{"formula": "SnGeO3", "sg": "R-3", "case": "nanosheet, 1 ML", "xc": "vdW-DF", "ionization potential [eV]": 5.58}
{"formula": "KLiBr2", "sg": "Cmcm", "case": "(010) surface, 14.5 Å film", "xc": "GGA-PBEsol", "ionization potential [eV]": 6.64}
{"formula": "BaPt3", "sg": "R-3m", "case": "(11-20) surface, 4.5 Å film", "xc": "HSEsol+SOC", "ionization potential [eV]": 4.74}
{"formula": "Hf3Zr2S9Te", "sg": "Cm", "case": "sheet, 2 layers", "xc": "rVV10", "remark": "doubtful", "ionization potential [eV]": 5.39}
{"formula": "SnInTe", "sg": "R-3m", "case": "nanosheet, thickness of 2 layers", "xc": "DFT-LDA", "ionization potential [eV]": 4.98}
{"formula": "In5PAsSb3(010) surface", "sg": "Imm2", "case": "4.5 Å thick film", "xc": "optPBE-vdW", "ionization potential [eV]": 4.90}
{"formula": "MoVF6(10-10) surface", "sg": "R-3", "case": "7.4 Å thick film", "xc": "r2SCAN meta-GGA", "ionization potential [eV]": 6.54}
{"formula": "TlBeSbCl6", "sg": "P3", "case": "nanosheet, thickness of 2 layers", "xc": "r²SCAN+rVV10", "remark": "doubtful", "ionization potential [eV]": 4.57}